Calculations on the N-vacancy pair (N_O–Vac_La) in hexagonal La₂O₃ (charge +1, at a 4-fold site of O, C1 symmetry, local vibrational mode: the 2nd highest of 3, an asymmetric O-N-O stretch) with r2SCAN meta-GGA yield a share of the mode's kinetic energy (on the defect's N) of 0.60, a share of the mode's kinetic energy (on an O 1.38 Å from the defect's N) of 0.19, a share of the mode's kinetic energy (on an O 1.36 Å from the defect's N) of 0.18 and an angle of the motion from the c axis (for the defect's N) of 47 degrees. With GGA-PBEsol, we obtain for a single Pd adatom on Rh(110) a distance to the nearest Rh atom (at its lowest site) of 2.59 Å, a height above the clean surface's outermost atom (at its lowest site) of 1.33 Å, a Bader charge (at its lowest site) of -0.12 e and a magnitude of its Hirshfeld spin moment (at its lowest site) of 0.00 μB. Calculations on a shorted capacitor of polar (Pca21) Hf0.5Zr0.5O2 (111) between Rh(111) electrodes (6 cation planes thick, ordered alloy, fcc Rh strained to fit the film, abrupt single-domain model, polarization counted from cubic fluorite, with 1/2 N added for each outermost cation at its top interface, polarized toward the top interface) with RPBE on r²SCAN+rVV10 geometries (remark: not checked against measurements; includes any change in the interface's reconstruction) yield an energy change from the stoichiometric interface (relative to N2 at 0 K, uncorrected) of 0.33 eV per N added. With rev-vdW-DF2//r²SCAN+rVV10, we obtain for the etch step (*N)2(*NH)Si(OH) + H2O(g) → (*N)(*NH)Si(OH)2 + *NH (H2O breaking the Si-N back bond (to *N)) on amorphous Si₃N₄ surface terminated with 4.3 NH₂ and 4.3 NH per nm² (Si center, neighbors before reaction O (1.64 Å), N (1.71 Å), N (1.79 Å) and N (1.86 Å), scission of the 1.86 Å bond, 1.16 nm² cell) (remark: not checked against measurements; one patch of a glass that a learned potential made; one site of one small amorphous model; the surface is metastable, as it has a lower form) an adsorption energy before reaction (negative if bound) of -0.74 eV. With r2SCAN meta-GGA, we obtain for HfB₂ [P6/mmm] (AlB₂-type, uniaxial tension along [0001], other stress components relaxed) a Young's modulus (at small strain) of 421 GPa. Calculations on an O atom (neighbours Zn at 1.95 Å (which has 4 O), Zn at 1.97 Å (4 O), Zn at 2.01 Å (4 O), In at 2.28 Å (5 O)) in indium zinc oxide (amorphous, 1 In per 3 Zn) (defect-free, melt-quenched sample 5, broadened by 1 eV, energy scale aligned to the experimental peak of ZnO) with LAK with a full core hole on r²SCAN geometries (remark: not checked against measurements; a learned potential made the glass) yield a peak cross-section of the O K-edge absorption (1st of 3 peaks) of 1.00 Mb, a peak cross-section of the O K-edge absorption (2nd of 3 peaks) of 0.80 Mb and a peak cross-section of the O K-edge absorption (3rd of 3 peaks) of 0.62 Mb. Calculations on an O atom (bonded to 3 In and 1 Zn at 2.09 to 2.19 Å) in a-InGaZnO (In:Ga:Zn = 3:1:1) (quenched sample no. 6, free of defects) with r2SCAN meta-GGA (remark: such values missed their lab check; a learned potential made the glass) yield a quadrupole coupling C_Q of ¹⁷O of -1.81 MHz and a field-gradient asymmetry η of 0.46. With LC-ωPBE-D3(BJ)/SMD//B3LYP-D4, we obtain for the aqueous cleavage of the Si-C bond of SiF3-CH2SiH3 (a cluster model of SiC or SiCO) by HF with H3O⁺ (3 additional explicit water molecules, 1 M preassociated etchant, associative pathway) (remark: this method missed its lab check) a Gibbs energy of the reactant complex relative to the separated reactants (25 °C) of 30.1 kJ/mol, a Gibbs energy of the first transition state relative to the separated reactants (Si-F forms and H transfer, 25 °C) of 52.1 kJ/mol, a Gibbs energy of the intermediate relative to the separated reactants (adduct, 25 °C) of 43.5 kJ/mol, a Gibbs energy of the second transition state relative to the separated reactants (Si-C breaks and H transfer, 25 °C) of 153.6 kJ/mol and a Gibbs energy of the product complex relative to the separated reactants (25 °C) of -33.3 kJ/mol. Calculations on a (V_N + 2F) defect near the interface of Si₃N₄ on the polar surfaces of Al₀.₂₅Ga₀.₇₅N (cation-polar (0001) Al₀.₂₅Ga₀.₇₅N/Si₃N₄ interface #1, site 1.4 Å into Al₀.₂₅Ga₀.₇₅N) with HSE06 hybrid DFT (remark: one site in one model; not checked against measurements) yield a binding energy (positive if bound) relative to 2 free F atoms (charge +1 before and after) of 8.61 eV, a binding energy (positive if bound) relative to 2 free F atoms (charge 0 before and after) of 8.33 eV, a binding energy (positive if bound) relative to 2 free F atoms (charge -1 before and after) of 9.09 eV, a binding energy (positive if bound) relative to 2 free F atoms (Fermi level at the VBM of Al0.25Ga0.75N) of 7.32 eV, a binding energy (positive if bound) relative to 2 free F atoms (Fermi level at mid-gap of Al0.25Ga0.75N) of 8.61 eV and a binding energy (positive if bound) relative to 2 free F atoms (Fermi level at the CBM of Al0.25Ga0.75N) of 9.09 eV. Calculations on Zn2SnO4 (P4122) with Si on 12.5% of the Zn sites (3.1×10²¹ cm⁻³) (periodic array of neutral dopants, site beside 4 O, at the undoped r2SCAN lattice, site symmetry 1, no spin-orbit coupling) with TASK on r²SCAN geometries (remark: not checked against measurements; the host is distorted throughout the cell) yield a shift on doping of the lowest level into which the valence band edge splits of -0.490 eV, a spectral weight of the lowest level into which the valence band edge splits of 11 %, a shift on doping of the second-lowest level into which the valence band edge splits of -0.018 eV, a spectral weight of the second-lowest level into which the valence band edge splits of 18 %, a shift on doping of the third-lowest level into which the valence band edge splits of 0.138 eV and a spectral weight of the third-lowest level into which the valence band edge splits of 28 %. Calculations on Zn substituting for Si (Zn_Si) in zinc-blende SiGe [F-43m] (an ordered alloy, charge 0, spin 1, about C3v symmetry, nucleus: Si with 4 Ge at 2.40 to 2.41 Å, 2.4 Å from the atom with the most spin, mean of 6 alike) with HSE06 hybrid DFT (remark: probably depends on the cell's size; the isotropic part lacks core polarization) yield an isotropic ²⁹Si hyperfine coupling a of -0.64 MHz and an axial ²⁹Si hyperfine coupling b (A∥ = a + 2b) of -2.17 MHz. With PBEsol ΔSCF on HSE06 geometries, we obtain for an O atom (bonded to 2 Zn at 1.92 to 1.97 Å and 2 In at 2.13 to 2.35 Å; 5.0 Å from the defect's centre; 2.9 Å into the amorphous InGaZn4O7 from the interface) at an O vacancy (charge 0; 0.6 Å into the amorphous InGaZn4O7 from the interface) in a stack of amorphous HfO2 on amorphous InGaZn4O7 (remark: atoms' shifts narrowly missed their lab check; one small model of the interface) a core-level O 1s binding-energy shift (relative to the mean line inside the amorphous InGaZn4O7 without the defect) of -0.42 eV, an initial-state part of the O 1s shift (relative to the mean line inside the amorphous InGaZn4O7 without the defect) of -0.39 eV and a final-state (screening) part of the O 1s shift (relative to the mean line inside the amorphous InGaZn4O7 without the defect) of -0.03 eV. Calculations on a P interstitial defect (Pᵢ) in Zn₄SeS₃ [P-43m] (ordered alloy, elemental reference states for all atomic chemical potentials) with HSE06 hybrid DFT (remark: a lower state may be missing; not checked against measurements) yield a formation energy with Fermi level in mid gap of 3.53 eV, a most stable charge with Fermi level in mid gap of 0.00 e, a formation energy with Fermi level at valence band top (charge +3) of 1.40 eV, a formation energy with Fermi level at valence band top (charge +1) of 2.36 eV, a formation energy with Fermi level at valence band top (charge 0) of 3.53 eV and a formation energy with Fermi level at valence band top (charge -1) of 5.60 eV. Calculations on H₂O₂ adsorbed on the Ir(111) surface with 1.9 preadsorbed Cp ligands per nm² (lateral cell area: 1.61 nm²) with optB88-vdW//rev-vdW-DF2 (remark: the same calculation in rev-vdW-DF2 missed its lab check on clean surfaces; the layer has a lower arrangement that the search missed) yield an adsorption energy (negative if bound) of -0.69 eV. With LAK + Landauer transport, we obtain for the N-terminated rock-salt TaN(111) / CsCl-type RuAl(110) junction (layers listed bottom to top, 12:8 commensurate supercell, up to 2.2% strain, close-packed directions misaligned by 8° between successive crystals) (remark: the same calculation in r2SCAN missed its lab check on sharp joins of pure metals; an idealized interface; a layer is distorted or partly rebuilt) a specific resistance of 12.4 fΩ m², a mean electron reflection probability (incident from the upper RuAl) of 94.3 % and a Landauer conductance per area of 0.07656 ×10¹⁵ S/m². Calculations on HfO₂:Y (Pca2₁, 6.25% cation-site substitution, 1.56% of O sites vacant for charge balance) (uniform switching through the tetragonal structure, (001) film, ε_biax = -2%, one quasirandom Hf₃₀Y₂O₆₃ cell) with HSE06 on r²SCAN+rVV10 geometries (remark: not checked against measurements) yield a switching barrier of 55.6 meV per formula unit. With r2SCAN meta-GGA, we obtain for N diffusion along the Σ7 (321)[-111] symmetric tilt grain boundary in bcc Ta (remark: this method missed its lab check) an activation energy including any defect formation (along [-111]) of 1.36 eV, an activation energy including any defect formation (along [1-45]) of 2.14 eV, an activation energy in the easiest direction minus the bulk's of -0.18 eV and an activation energy in the easiest direction minus the bulk's, plus the segregation energy of -0.49 eV. With PBEsol on r²SCAN+rVV10 geometries, we obtain for perovskite SrZrO₃ with 1 Sc and 1 Nb both substituting for Zr per 8 formula units (stress-free P-1 structure, most stable ordering found, pseudocubic frame with a ≤ b ≤ c) (remark: this method missed its lab check) an optical permittivity along a of 4.73, an optical permittivity along b of 4.76 and an optical permittivity along c of 4.77. With harmonic transition-state theory on r²SCAN+rVV10//rev-vdW-DF2, we obtain for the reaction Si2H6* → 2 SiH3* on Ni/Si-terminated NiSi(010) (axes b < a < c) (remark: the same calculation in rev-vdW-DF2 missed its lab check on barriers) a log10 of the reaction probability per collision from the gas (300 °C) of 0.0. With HSE06 hybrid DFT, we obtain for a Mo interstitial defect (Moᵢ) in wurtzite GaN (charge +1, spin 1/2, about C3v symmetry, nucleus: Ga with 4 N at 1.92 to 1.95 Å, 4.13 Å from the atom with the most spin, mean of 3 alike) (remark: the isotropic part lacks core polarization) an isotropic ⁶⁹Ga hyperfine coupling a of -6.89 MHz and an axial ⁶⁹Ga hyperfine coupling b (A∥ = a + 2b) of 0.85 MHz. With r2SCAN meta-GGA, we obtain for the P-Sc pair (P_Si–Sc_Si) in 4H-SiC (4H polytype, charge 0, on the Si site with 4 C at 1.88 to 1.89 Å, atom: C with 1 P at 1.75 Å, 2 Si at 1.86 to 1.87 Å and 1 Sc at 2.14 Å, 1.7 Å from the defect) a Bader charge of C (ground state) of -2.48 e and a change in the Bader charge of C (from the perfect crystal) of 0.25 e. With RPBE, we obtain for diffusion of the interstitial N along the (101)[010] symmetric tilt grain boundary in θ-CuAl2 (remark: not checked against measurements; a lower structure of the clean boundary exists) a migration barrier (along [010]) of 2.34 eV, a migration barrier (along [-101]) of 2.34 eV, a migration barrier in the easiest direction minus the bulk's of 0.84 eV and a migration barrier in the easiest direction minus the bulk's, plus the segregation energy of 0.39 eV. Calculations on Ti substituting for Al (Ti_Al) in Al₂SbAs [P-4m2] (ordered alloy, elemental reference states for all atomic chemical potentials) with rev-vdW-DF2 with HSE06 band edges (remark: not checked against measurements) yield a formation energy with Fermi level in mid gap of 0.94 eV and a most stable charge with Fermi level in mid gap of 1 e. With PBEsol on r²SCAN geometries, we obtain for amorphous Ru₅₀Ti₅₀ with one Ru atom replaced by Sb (site-averaged) (remark: the same calculation in r2SCAN missed its lab check; a learned potential made the glass; some hops end in hardly any well; sites were chosen for an easy hop of the host's atom) an activation energy of the vacancy hop relative to Ru's own (barrier difference less binding) of -0.67 eV.